Calculated properties

Calculations on Ba2BiO3F (P4/nmm) with HSE06 hybrid DFT yield a computed band gap of 1.89 eV.

Calculations on InGa6N7 (R3m) (-1.5% uniaxial strain along [1-100]) with GGA-PBEsol yield a computed band gap of 0.64 eV.

With GGA-PBEsol, we obtain for BaTi2HfO6 (P4/mmm) a computed band gap of 0.00 eV.

With GGA-PBEsol, we obtain for Zn2Sn2BiAsSb2 (P1) (-2.4% uniaxial strain along [001]) a computed band gap of 0.00 eV.

With HSE06 hybrid DFT, we obtain for Pd5Cu3 (P63/mcm) a computed band gap of 0.00 eV.

With DD-r2SCANH+SOC, we obtain for C6H6Se4 (P21) (at 0.5 GPa) a computed band gap of 2.18 eV.

Calculations on Na2AgCl (Cmcm) with GAM yield a computed band gap of 0.00 eV.

Calculations on Ta2CrSi2C5 (P3m1) with PBEsol+DMFT yield a computed band gap of 0.00 eV.

Calculations on SNF3 (Pnma) (at 2 GPa) with DD-PBE0 yield a computed band gap of 9.26 eV.

Calculations on Ti2PdS6 (P-1) with HSE06+D3 yield a computed band gap of 1.10 eV.

Calculations on B2Br3I3 (P-6) (at 3 GPa) with SCAN+rVV10 yield a computed band gap of 2.50 eV.

With PBEsol0, we obtain for Sb6MoO12 (R-3) a computed band gap of 3.59 eV.

Calculations on Ru2PdNiSiGe3 (Cm) with HSE06 hybrid DFT yield a computed band gap of 0.00 eV.

With r2SCAN meta-GGA, we obtain for ordered Cd0.5Hg0.25Zn0.25Se (Pm) a computed band gap of 0.53 eV.

With rev-vdW-DF2, we obtain for AgNCO (Pm) a computed band gap of 1.67 eV.

With DSH, we obtain for ScIn3AlN5 (Imm2) (+3% biaxial strain in the (001) plane, other dimensions held) a computed band gap of 1.54 eV.

Calculations on seleninyl fluoride (P21/m) with rev-vdW-DF2 yield a computed band gap of 3.72 eV.

Calculations on Pd6Se (R-3m) (+2% uniaxial strain along [1-100]) with MVS yield a computed band gap of 0.00 eV.

Calculations on Pb4CdS5 (I4) with LAK yield a computed band gap of 1.79 eV.

Calculations on Mn2Pt5Co (P3m1) (+3% biaxial strain in the (0001) plane) with r2SCAN meta-GGA yield a computed band gap of 0.00 eV.

With PBEsol+DMFT, we obtain for BaTaRhO6 (P312) a computed band gap of 0.00 eV.

Calculations on delafossite LaCuO2 (R-3m) (+1.6% biaxial strain in the (10-10) plane, other dimensions held) with PBEsol+D3(BJ)-ATM yield a computed band gap of 2.43 eV.

With DFT-LDA, we obtain for Ba2PtIrSb2 (P-6m2) a computed band gap of 0.00 eV.

Calculations on C6H9N3S2 (P21) with DFT-LDA yield a computed band gap of 1.91 eV.